{"compound": "Mg2ZnO3", "space_group": "I4/mmm", "system": "+0.8% uniaxial strain along [001]", "method": "r2SCAN", "lattice constant a [Å]": 2.982, "lattice constant c [Å]": 12.76, "density [g/cm³]": 4.739, "mean distance to the nearest neighbour [Å]": 2.109, "shortest distance from O to its first shell of neighbours [Å]": 2.109, "longest distance from O to its first shell of neighbours [Å]": 2.149}
{"compound": "GaAlB2N4", "space_group": "Pm", "system": "+3% biaxial strain in the (010) plane, other dimensions held", "method": "LDA", "theoretical band gap [eV]": 3.4}
{"compound": "Mg5ZnS2Te4", "space_group": "Cm", "method": "PET-OMat-S+D3(BJ) (machine-learned potential)", "bulk modulus [GPa]": 44}
{"compound": "In2GaP3", "space_group": "I-4m2", "system": "at 4 GPa", "method": "LDA+SOC", "theoretical smallest direct gap [eV]": 0.823}
{"compound": "Sn5GeSi4C2", "space_group": "Cm", "system": "+1% biaxial strain in the (001) plane", "method": "r2SCAN", "energy relative to the unstrained cell [meV/atom]": 2.543, "mean in-plane stress, positive in tension [GPa]": 1.836}
{"compound": "Au3B2", "space_group": "R-3c", "method": "PBEsol+SOC", "density of states within about 0.2 eV of the Fermi level [states/eV per atom]": 0.272}
{"compound": "Ca2Pb3O8", "space_group": "C2/m", "system": "at 15 GPa", "method": "PBEsol", "static dielectric constant": 10}
{"compound": "NaAl2S3I", "space_group": "Cm", "method": "r2SCAN", "mean distance from the Na site to its 4 nearest neighbours [Å]": 2.888}
{"compound": "CdZnSn2Sb4", "space_group": "I-4", "system": "at 4.5 GPa", "method": "PBEsol", "volume [Å³/atom]": 30}
{"compound": "Sn4Ge3Pb2Si", "space_group": "R3m", "method": "r2SCAN", "density of states within about 0.4 eV of the Fermi level [states/eV per atom]": 0.152}
{"compound": "Ba2LaTaO6", "space_group": "R-3", "system": "-3% biaxial strain in the (0001) plane, other dimensions held", "method": "r2SCAN+D3(BJ)-ATM", "lowest optical phonon at the zone centre (negative if imaginary) [cm⁻¹]": -63.83, "mean electronic relative permittivity": 4.364, "long-wavelength refractive index (mean over directions)": 2.089, "birefringence (extraordinary less ordinary index)": -0.028}
{"compound": "ScRu2GeP", "space_group": "I4mm", "method": "LDA", "density of states within about 0.2 eV of the Fermi level [states/eV per atom]": 0.350}
{"compound": "AgAlSe2", "space_group": "P42/m", "method": "r2SCAN", "formation energy [eV/atom]": -0.7}
{"compound": "La2Mn2O3Te2", "space_group": "I4/mmm", "method": "PBEsol", "largest spin moment on one atom [μB]": 3.719}
{"compound": "Zr2GaO", "space_group": "Cm", "method": "PBEsol", "density of states within about 0.4 eV of the Fermi level [states/eV per atom]": 0.593, "highest zone-centre vibration of the computed cell [cm⁻¹]": 459.8}
{"compound": "BeZn4Se3Te2", "space_group": "Imm2", "system": "-1% uniaxial strain along [010]", "method": "PBEsol", "remark": "without LO-TO splitting", "highest zone-center phonon frequency [cm-1]": 486}
{"compound": "PbS2", "space_group": "Pnnm", "method": "HSE06", "theoretical band gap [eV]": 1.2}
{"compound": "SiGe9", "space_group": "I-4m2", "method": "HISS", "theoretical smallest direct gap [eV]": 1.171, "hole mass (harmonic mean over directions) [m_e]": 0.117}
{"compound": "WPt2Ni", "space_group": "I4/mmm", "system": "on the lattice of WRu2Ni", "method": "PBEsol", "remark": "without LO-TO splitting", "highest zone-center phonon frequency [cm-1]": 250}
{"compound": "CdBe2S2Se", "space_group": "Imm2", "system": "-0.8% uniaxial strain along [100]", "method": "PBEsol", "lowest optical phonon at the zone centre (negative if imaginary) [cm⁻¹]": 81.67, "mean electronic relative permittivity": 6.261, "long-wavelength refractive index (mean over directions)": 2.502}
{"compound": "ordered Ga0.2Al0.8P", "space_group": "I-4", "system": "+1% biaxial strain in the (110) plane, other dimensions held", "method": "PBEsol", "remark": "without LO-TO splitting", "highest zone-center phonon frequency [cm-1]": 426}
{"compound": "Sr4CdCuP2As2", "space_group": "Pm", "method": "LDA", "density of states within about 0.2 eV of the Fermi level [states/eV per atom]": 0.389}
{"compound": "BaSrH2N2", "space_group": "Amm2", "method": "r2SCAN", "volume [Å³/atom]": 17}
{"compound": "Li2InAlSe2S2", "space_group": "C2", "method": "r2SCAN", "theoretical band gap [eV]": 2.4}